Calculated properties

MgZn<sub>5</sub>O<sub>6</sub> in Cm, ε<sub>biax</sub> = +0.8% in the (001) plane by PBE => distance from O to its farthest first-shell neighbor 2.023 Å, strain perpendicular to the (001) plane -0.893 %
IrMoO<sub>5</sub> in Amm2, ε<sub>biax</sub> = +1.2% in the (001) plane by r2SCAN => distance from O to its farthest first-shell neighbor 2.052 Å, strain perpendicular to the (001) plane -0.498 %